DFT results

silicon, substitutional Re impurity, total spin moment of 2 μB in the +1 charge state and 1 μB in the 0 charge state by HSE06 (remark: such values missed their lab check) -> E<sub>rel</sub> (q = +1, from the q = 0 geometry) 0.06 eV, mean number of phonons emitted (Huang–Rhys factor) on relaxing in charge state +1 from the charge 0 geometry 1.6, ħΩ (charge +1, +1/0 configuration coordinate) 35 meV, E<sub>rel</sub> (q = 0, from the q = +1 geometry) 0.06 eV, mean number of phonons emitted (Huang–Rhys factor) on relaxing in charge state 0 from the charge +1 geometry 1.6, ħΩ (charge 0, +1/0 configuration coordinate) 37 meV
gallium phosphide, As-for-Ga substitution, 1×10²⁰ cm⁻³ of defects in the +2 charge state, neglecting phonon-carrier scattering by r2SCAN + T-matrix and Boltzmann transport (remark: this method missed its lab check on dopants that give free carriers; the defect's scattering is probably a little low) -> κ<sub>lat</sub> at 300 K with the defect modeled as a pure force-constant perturbation 79.9 W/m·K
Br–Ag pair (neutral atoms, isolated), lowest state identified, spin-unrestricted SCF by scalar-relativistic ωB97M-V (remark: unlike r2SCAN's) -> net number of unpaired spins at a separation of 0.4 Å 2
reaction IF<sub>3</sub>(g) → IF<sub>2</sub>(g) + F(g) by CCSD(T)//ωB97X-D3(BJ) (remark: not checked against measurements) -> bond cleavage energy at 0 K 3.09 eV
polar Pca2₁ ZrO<sub>2</sub> containing Al on 6.25% of cation sites together with compensating O-site vacancies on 1.56% of O sites, in-plane cell vectors of the polar phase's (111) plane scaled by +2% biaxial strain, own orientation of lowest energy, one special quasi-random Zr<sub>30</sub>Al<sub>2</sub>O<sub>63</sub> cell by r2SCAN+rVV10 (remark: the best-oriented polar phase is strongly distorted) -> effective number of nearest neighbors of Al 5.1, average bond distance of Al to its bonded neighbors 1.914 Å, effective number of nearest neighbors of Zr 6.4, average bond distance of Zr to its bonded neighbors 2.139 Å, effective number of nearest neighbors of O 3.2, average bond distance of O to its bonded neighbors 2.122 Å
surface reaction CCO_ads → C2_ads + O_ads on Ru(0001) with 13.8 × 10¹⁴ cm⁻² of preadsorbed O, supercell area of 1.02 nm² by r2SCAN+rVV10//rev-vdW-DF2 (remark: the same calculation in rev-vdW-DF2 missed its lab check on clean surfaces' barriers) -> barrier height from the adsorbed reactant to the transition state 4.52 eV, reverse barrier referenced to the products adsorbed separately 0.98 eV, transition-state destabilisation relative to the clean surface, both energies referenced to the gas (positive = less stable) 4.23 eV
the reaction Mo((CH3)3CN)2* → Mo((CH3)3CN)* + (CH3)3CN* on Mo(110) by rev-vdW-DF2 (remark: this method puts whole depositions too far uphill; a ligand is bound by another atom than usual; a bond is so stretched that an adsorbate may be little more than its pieces) -> reaction energy relative to isolated adsorbed species, without coadsorbate interactions -0.32 eV
NH adsorbed on Si/Ti-terminated Ti<sub>5</sub>Si<sub>3</sub>(0001), supercell area of 1.44 nm² by RPBE//rev-vdW-DF2 (remark: not checked against measurements; the surface itself rearranges; its magnetic state may differ from rev-vdW-DF2's; the program warned about an electronic state) -> mean formation energy per adsorbate at 12.5 per nm², against NH<sub>3</sub>(g) and H<sub>2</sub>(g) -0.09 eV, mean formation energy per adsorbate at 14.6 per nm², against NH<sub>3</sub>(g) and H<sub>2</sub>(g) 0.00 eV
dinickel silicide (Pnma), complex of one Si atom on an Ni site and one Ni vacancy by r²SCAN (remark: not checked against measurements) -> migration volume along b 5.5 Å³, Vineyard attempt frequency along b 0.66 THz, absolute value of the imaginary vibrational frequency of the transition state for the hop along b 2.8 THz
AlMe adsorbed on bare Cu(111), coverage 1.14 per nm², intact by r2SCAN+rVV10 (remark: this method missed its lab check) -> E<sub>ad</sub> (negative values indicate attraction to the surface) -3.32 eV
wurtzite Al0.75Sc0.25N with O on 12.5% of the anion sites and compensating vacancies on 4.17% of the cation sites, stress-free, one quasi-random Al34Sc12N42O6 cell, lowest unconstrained path found for polarization reversal in 48 formula units by r2SCAN+rVV10 -> transition-state cell volume normalized per cation site 22.58 Å³, lattice parameter ratio c/a of the transition-state structure 1.527, computed band gap E<sub>g</sub> (at the transition state) 3.1 eV
vapor-phase TaCl<sub>2</sub>(NH<sub>2</sub>) splitting into neutral TaCl<sub>2</sub> and NH<sub>2</sub> fragments by B2GP-PLYP-D3(BJ)//ωB97X-D3(BJ) (remark: not checked against measurements; a ground state's spin is unsure) -> bond cleavage energy at 0 K 4.48 eV